DFT results

ordered Hf0.25Zr0.75O2 [No. 89] | HSE06 (remark: doubtful: the cell and its end members may not have kept one structure) | mixing energy relative to ZrO2 and HfO2 in the P4/nbm structure 0.302 meV/atom